With r²SCAN-D4//ωB97X-D3(BJ), we obtain for gaseous n-C3F7 (name: heptafluoropropyl radical) (remark: not checked against measurements) a vertical ionization energy of 10.20 eV, a vertical electron affinity (VEA) of 0.73 eV and a VDE (anion) of 2.66 eV.
Calculations on the reaction Si2Cl6* → 2 SiCl3* on Si-terminated C49-TiSi2(021) (axes a < c < b) with r²SCAN+rVV10//rev-vdW-DF2 (remark: the same calculation in rev-vdW-DF2 missed its lab check; only an estimate, as no saddle converged; further bonds break past the saddle) yield a transition-state energy relative to the adsorbed reactant of 0.84 eV and a transition-state energy relative to the gas-phase reactant of 0.35 eV.
With HSE06, we obtain for an O vacancy holding one H (charge 0; as H on metal; the missing O was bonded to 3 Ga; nearest metals Ga at 1.7 Å, Ga at 1.9 Å, Ga at 2.1 Å, Ga at 3.4 Å and Ga at 3.5 Å) in amorphous oxide of Ga and Zn in the atomic ratio 5:1 (remark: not checked against measurements; a learned potential made the glass; it may ionize in a larger cell) a ΔE vs. the mean of the q+1 and q−1 charge states (state q never stable if ΔE > 0) of 0.84 eV.
Calculations on a hafnium-for-boron substitution in zinc blende boron arsenide (q = +1, Hf relaxed off-site, no electron–phonon scattering, defect density 1e20 cm⁻³) with r²SCAN + T-matrix and Boltzmann transport (remark: this method missed its lab check on dopants that give free carriers) yield a mean rate of pure mass-difference scattering of phonons by defects at 1.5 THz of 1.7 ns⁻¹, a mean rate of pure mass-difference scattering of phonons by defects at 2 THz of 8.4 ns⁻¹, a mean rate of pure mass-difference scattering of phonons by defects at 3 THz of 220 ns⁻¹, a mean rate of pure mass-difference scattering of phonons by defects at 4 THz of 97 ns⁻¹, a mean rate of pure mass-difference scattering of phonons by defects at 6 THz of 41 ns⁻¹ and a mean rate of pure mass-difference scattering of phonons by defects at 8 THz of 65 ns⁻¹.
Calculations on a Cl atom (bonded to Hf; accepting an H bond from O; one of 4 alike) of intact adsorbed HfCl4 on hydroxylated α-Al2O3(0001), with 15.3 bridging OH per nm² (coverage 0.73 per nm²) with r²SCAN ΔSCF on r²SCAN+rVV10 geometries (remark: its lab check passed, but had no case like this) yield a Cl 2p3/2 binding energy (referenced to the vacuum level of the adsorbate-free surface, calibrated to one measured line) of 202.12 eV.
With r2SCAN, we obtain for a zinc vacancy next to a tin-for-indium substitution in IGZO (P2/m) (ordered Ga/Zn rows, defect charge -1, site: In, nearest neighbors: 6 × O at 2.17–2.23 Å) (remark: such values missed their lab check) an initial-state chemical shift of the oxygen 1s binding energy for one atom 3.2 Å from the centre of the defect, referenced to the perfect lattice of -1.18 eV, an initial-state chemical shift of the oxygen 1s binding energy for one atom 3.3 Å from the centre of the defect, referenced to the perfect lattice of -1.16 eV, an initial-state chemical shift of the oxygen 1s binding energy for one atom 3.7 Å from the centre of the defect, referenced to the perfect lattice of 0.16 eV and an initial-state chemical shift of the oxygen 1s binding energy for one atom 4.1 Å from the centre of the defect, referenced to the perfect lattice of -0.94 eV.
Calculations on the reaction AsCl2(NCO)(g) + e⁻ → AsCl2(g) + NCO⁺(g) + 2e⁻ with CCSD(T)//ωB97X-D3(BJ) (remark: not checked against measurements) yield a thermodynamic energy threshold E_thr at 0 K of 14.97 eV.
Calculations on a free-standing (110) film of 2 cation layers cut from tetragonal (P42/nmc) Hf0.5Zr0.5O2 (indexed on a 3.6 × 3.6 × 5.2 Å cell, Hf and Zr in alternate planes, with 2 × (O replaced by 2 F) on each face per 26 Å² cell) with r²SCAN+rVV10 (remark: not checked against measurements; the film left that phase as it relaxed, and what it became depends on the search; the bare film was held to its symmetry) yield a reaction energy relative to the bare film per O replaced by 2 F, consuming HF and releasing H2O (negative if favorable) of -3.898 eV.
With r²SCAN+rVV10, we obtain for the etch step (*Si)2(*SiF)SiF + H2O(g) → (*Si)2SiF(OH) + *SiHF (H2O breaking the Si-Si dimer bond) on (2×1)-reconstructed Si(100) surface with each dimer atom capped by a single F (supercell cross-section 1.18 nm²) a ΔZPE‡ (relative to the adsorbed state) of -0.03 eV, a ZPE correction to the transition-state energy relative to the separated reactants of 0.04 eV, a ZPE(adsorbed reactant state) − ZPE(separated reactants) of 0.06 eV and a ZPE(product) − ZPE(separated reactants) of 0.02 eV.
Calculations on the scandium monosilicide(111) surface (Cmcm) (outer planes as cut: Si/Si/Sc/Sc at depths of 0.0/1.7/1.9/2.5 Å, axes: 4.0 × 9.9 × 3.7 Å) with rev-vdW-DF2 (remark: not checked against measurements) yield an E_surf (at mid-range chemical potentials) of 2.3 J/m2, an E_surf (Si-poor limit) of 2.7 J/m2 and an E_surf (Si-rich limit) of 2.0 J/m2.
With PBEsol on HSE06 geometries, we obtain for an O vacancy (charge +2; 0.5 Å into the amorphous SiO2 from the interface; nearest its centre are Al at 2.1 Å, O at 2.5 Å and Si at 2.6 Å) in a stack of amorphous Al2O3 on amorphous SiO2 (remark: atoms' shifts narrowly missed their lab check; one small model of the interface) a defect-induced ΔEB(Si 2p) (initial state, one atom 3.4 Å from the defect center, lower of 2 distinct values there) of 1.21 eV, a defect-induced chemical shift of the silicon 2p binding energy (initial state, one atom, higher-valued of 2 environments at 3.4 Å from the defect centre) of 1.32 eV, a defect-induced initial-state O 1s core-level shift for one atom 3.4 Å from the defect center of 1.20 eV and a defect-induced initial-state Al 2p core-level shift for one atom 3.6 Å from the defect center of 1.15 eV.
Calculations on interstitial Co inside the layer in free-standing monolayer 1T-PtSe2 with HSE06 (remark: depends on the cell's size; a hybrid suits the metal reservoir poorly; not checked against measurements) yield a charge-neutral formation energy, hcp Co reference of 1.09 eV.
With PBE0-D3(BJ)//ωB97X-D3(BJ), we obtain for the gas-phase ionizing electron–Mn(O2CH)2 collision yielding Mn(O2CH) + O2CH⁺ + 2e (fragment ion rearranged) (remark: not checked against measurements) a thermodynamic energy threshold E_thr at 0 K of 12.35 eV.
With r²SCAN-D4//ωB97X-D3(BJ), we obtain for the gas-phase dissociative electron attachment e⁻ + TiF2(NMe2) → TiF(NMe2)⁻ + F (remark: not checked against measurements) a thermodynamic energy threshold E_thr at 0 K of 6.20 eV.
With HSE06, we obtain for Pd adatom on free-standing monolayer 2H-MoS2 (remark: such sites, shapes and spins missed their lab check) an overall spin moment when the charge is +1 of 1 μB, a d(Pd–S) to the nearest neighbour at q = +1 of 2.38 angstrom, a vertical distance of Pd above the outermost atomic plane, charge +1 of 1.38 angstrom, a Bader charge of Pd for the defect in charge state +1 of 0.30 e, an overall spin moment when the charge is 0 of 0.0 μB and a d(Pd–S) to the nearest neighbour at q = 0 of 2.33 angstrom.
With r²SCAN+rVV10, we obtain for a free-standing (101) film of 8 cation layers cut from polar orthorhombic (Pca21) HfO2 (polar axis c, with 3 × (O replaced by NH) on each face per 36 Å² cell) (remark: not checked against measurements; it may have no barrier to the lower form; sensitive to the arrangement of H; only metastable) an E_vac(P+ face) − E_vac(P− face) of -1.85 eV and a ΔIP vs. bare film (bulk VBM reference, mean of both surfaces) of -0.88 eV.